DFT results

With sX-LDA, we obtain for H6SeSBr2 (R3m, #160) (+1% (0001) biaxial strain, out-of-plane dimension fixed) a calculated electronic band gap of 4.9 eV. With HSE06+BSE, we obtain for BaF2 (P63/mmc) (at 4 GPa) a reflectance at 589 nm of 7.106 %, a refractive index at a wavelength of 589 nm of 1.727, a refractive index at a wavelength of 193 nm of 2.049 and an optical constant k at λ = 193 nm of 0.000. In experiments on BaF2 (Fm-3m) at ambient pressure, the refractive index is 1.475 (at 589 nm, 298 K). Calculations on Ga2TeS (P3m1) (P3m1 order with 33% unlike pairs) with HSE06+D3 yield a volumetric mass density of 4.714 g/cm^3, an avg. NN distance rNN of 2.465 Å, a lattice constant a of 3.838 Å and a lattice parameter c of 33.04 Å. Calculations on TiGe2O6 (P-31m, #162) with PBEsol+DMFT yield a largest paramagnetic-state d-shell local moment at long times of 0.041 μB and a largest instantaneous d-shell moment m_inst of 1.131 μB. With LDA, we obtain for W3CoNi4 (P4/mmm) a magnetization M of 0.3 μ_B/atom. Calculations on UNiGa5 (P4/mmm, #123) with HSE06 (remark: not the ground state; doubtful) yield a formation energy of -0.5 eV atom⁻¹. Calculations on CsRb2MnO4 (I-4, #82) (with the lattice vectors of CsRb2ReO4) with PBEsol+U yield a maximum local spin moment of 1.875 μB. Calculations on MgMnTeO6 (P312, #149) (under an applied pressure of 2 GPa) with PBEsol (remark: not the ground state) yield a magnetization M of 0.3 μ_B/atom. Calculations on PdCu5 (P-62m, #189) with PBEsol yield a formation energy of 0.0 eV atom⁻¹. Calculations on MgY2Ag (P4mm, #99) with WC yield a density of states within about 0.2 eV of the Fermi energy of 1.277 states/eV per atom and a mean magnitude of the group velocity on the Fermi surface of 2.427 10⁵ m/s. With PET-OMat-S (machine-learned potential), we obtain for UAg2Si2 (I4/mmm, #139) (remark: without LO-TO splitting) a highest-frequency Γ mode without LO–TO splitting of 461 cm-1. Calculations on SrScIr2Ga2 (P-3m1) with PBEsol (remark: without LO-TO splitting) yield a highest-frequency Γ mode without LO–TO splitting of 256 cm-1. With rev-vdW-DF2, we obtain for MgO10 (P4/mmm) a volumetric mass density of 2.600 g/cm^3, an avg. NN distance rNN of 1.349 Å, a lattice constant a of 4.945 Å, a lattice parameter c of 4.812 Å and an average of the 8 shortest interatomic distances from the Mg site of 2.212 Å. With N12, we obtain for Sc2CuAl3 (P3m1, #156) (with the lattice vectors of Sc2CuGa3) a density of states within about 0.2 eV of the Fermi energy of 0.503 states/eV per atom. Calculations on Fe2CoPd9 (P4/mmm, #123) ([001]–[100] shear strain: +6.75%) with EAM (force field) yield a strain energy of 17.27 meV per atom and a shear stress τ of 5.832 GPa. With HISS, we obtain for RhCo3Ni2Al6 (I4/mmm, #139) a magnetization M of 0.3 μ_B/atom.